First-principles data

Within HSE06, an O vacancy near the interface of a-Al₂O₃ on In₂O₃(001) in the bixbyite (Ia-3) structure (4.7 Å away from interface 1, within the bixbyite In₂O₃) (remark: one site in one model; this method missed its lab check) is found to have an ε(+2/+1) − E_VBM of bixbyite In₂O₃ of 2.60 eV.